First-principles data

Crystal, Symmetry, Theory, BSE absorption cross-section at the first N K-edge peak [Mb]
Ga3N2O2F11, P-1, the Bethe-Salpeter equation for an X-ray absorption spectrum (on r2SCAN's bands), 17.19
MgAl3NOF12, R3m, the Bethe-Salpeter equation for an X-ray absorption spectrum (on r2SCAN's bands), 17.52
ZnAlNOF6, Ima2, the Bethe-Salpeter equation for an X-ray absorption spectrum (on r2SCAN's bands), 12.64
(NO)(CO2)(BF4), P2_1/m, the Bethe-Salpeter equation for an X-ray absorption spectrum (on r2SCAN's bands), 15.44
(NO)(SO3F), P1, the Bethe-Salpeter equation for an X-ray absorption spectrum (on r2SCAN's bands), 16.31
MgBe3NOF9, P3c1, the Bethe-Salpeter equation for an X-ray absorption spectrum (on r2SCAN's bands), 17.15
NdNOF4, P2_1/m, the Bethe-Salpeter equation for an X-ray absorption spectrum (on r2SCAN's bands), 14.18
CaAl3(NO2)F12, C2/m, the Bethe-Salpeter equation for an X-ray absorption spectrum (on r2SCAN's bands), 15.51
Zn(NO2)F3, P6_3/m, the Bethe-Salpeter equation for an X-ray absorption spectrum (on r2SCAN's bands), 15.52
(NO)(PF6), Cm, the Bethe-Salpeter equation for an X-ray absorption spectrum (on r2SCAN's bands), 17.18